Task: estimate the r2SCAN+rVV10 result for Cs3AsTe3 [C2/m].
Answer: electron effective mass 2.10 m_e

Task: estimate the DFT (r2SCAN) result for SrBa5O6 [C2/m].
Answer: electron effective mass 0.52 m_e

Q: What does DFT (r2SCAN) give for Zn6VO16P3 [P1]?
A: The electron effective mass is 11.00 m_e.

Task: estimate the r2SCAN+U result for MnSnP2O8 [P2_1/m].
Answer: electron effective mass 0.63 m_e